hybrid DFT (HSE06) predicts that a (10-10) slab of intermetallic Ca<sub>3</sub>Au<sub>2</sub>AgIn<sub>3</sub> in P-62m (13.7 Å film) (remark: doubtful) has a density of electronic states g(E) within roughly 0.2 eV on either side of the Fermi level of 0.395 states/eV per atom.
hybrid DFT (HSE06) gives a (11-20) slab of SrCuP (strontium copper phosphide) in P-6m2 (18.2 Å film) an IP of 3.0 eV.
r2SCAN+SOC predicts that the neutral Mg<sub>Ga</sub> defect in intermetallic MgPd<sub>5</sub>Ga<sub>2</sub> in I4/mmm (32-atom cell) has a density of electronic states g(E) within roughly 0.4 eV on either side of the Fermi level of 0.266 states/eV per atom.
DFT (r2SCAN) predicts that the Sc<sub>Ta</sub> defect in intermetallic Ti<sub>2</sub>TaRu<sub>4</sub>Al in R3m (1 in 4) has a substitution energy E<sub>sub</sub> of 0.2 eV.
DFT (r2SCAN) predicts that the neutral H<sub>i</sub> defect in intermetallic Sc<sub>2</sub>HfRu<sub>3</sub> in P4/mmm (24-atom cell) has a density of electronic states g(E) within roughly 0.4 eV on either side of the Fermi level of 0.548 states/eV per atom.
DFT (r2SCAN) gives In2GaAsSb2 in F222 a unit cell dimension a of 3.177 Å, a b lattice parameter of 7.839 Å, a c-axis lattice parameter of 23.74 Å, a crystal density of 6.940 g/cm3, an avg. NN distance r<sub>NN</sub> of 2.820 Å and a Ga–neighbour distance averaged over the 6 closest atoms of 2.943 Å.
DFT (r2SCAN) predicts that the Bi<sub>Sn</sub> defect in SnTi<sub>3</sub>O<sub>7</sub> (tin titanium oxide) in P2<sub>1</sub>/m (1 in 4) (remark: doubtful: the moment doesn't fit the electron count, so bands are partly filled on this k-mesh) has a total spin magnetic moment of the cell of 0.880 μB and a largest single-site spin moment (m<sub>max</sub>) of 0.107 μB.
vdW-DF-C09 gives the Pb<sub>Mg</sub> defect (6-fold site) in intermetallic SrMg<sub>5</sub> in P6/mmm (1.67% Pb) a density of electronic states g(E) within roughly 0.4 eV on either side of the Fermi level of 0.571 states/eV per atom.
r2SCAN+SOC predicts that the (100) surface of Ca2CuF8 in C2/m (8.9 Å film) has a largest single-site spin moment (m<sub>max</sub>) of 0.581 μB and a magnitude of the largest atomic orbital magnetic moment of 0.024 μB.
N12 gives the In<sub>Ga</sub> defect in intermetallic Fe<sub>5</sub>Ga in C2/m (1 in 4) a density of electronic states g(E) within roughly 0.4 eV on either side of the Fermi level of 0.890 states/eV per atom, a spin polarization ratio near the Fermi energy of -31.29 %, a total spin magnetic moment of the cell of 45.68 μB and a largest single-site spin moment (m<sub>max</sub>) of 2.435 μB.
rVV10 predicts that a freestanding sheet of Nb<sub>3</sub>VTe<sub>8</sub> (niobium vanadium telluride) in R-3m (3 layers) (remark: not the ground state) has an energy of cleavage of 0.5 J m⁻².
PET-MAD-S 1.6 (machine-learned potential) gives cubic ReRa₂AgS₆ in Fm-3m, No. 225 a ν (Hill average) of 0.376, a longitudinal acoustic velocity (polycrystalline average) of 3.450 km/s, a transverse acoustic velocity v<sub>T</sub> in polycrystalline form of 1.539 km/s and a Debye characteristic temperature from elastic data of 177.2 K.
HSE06+D3(BJ) gives Hg<sub>3</sub>InGa<sub>2</sub>Te<sub>3</sub>I<sub>3</sub> in P31m (remark: doubtful) a conduction-band effective mass of 0.24 m_e.
HISS gives the Se<sub>Cl</sub> defect in a sheet of ZrBrCl (8.33% Se) (remark: doubtful: the step to a band edge, which was taken from another method's bands, may not hold here) an IP of 5.0 eV.
optPBE-vdW gives intermetallic Y<sub>3</sub>NiLi<sub>2</sub>Al<sub>3</sub> in P-62m a calculated energy band gap of 0.0 eV.
r2SCAN+SOC predicts that the neutral H<sub>i</sub> defect in Rb<sub>2</sub>KAs (rubidium potassium arsenide) in P6<sub>3</sub>/mmc (32-atom cell, from the pure elements) (remark: doubtful: it includes the strain energy of another functional's geometry) has an E<sub>form</sub> of 0.3 eV.